Computed values

Nb3B2 (space group P4/mbm), Nb-site Hf (6-fold site), 1 out of 18 by GGA-PBEsol (remark: doubtful: it includes the strain energy of another functional's geometry) => substitutional energy 0.3 eV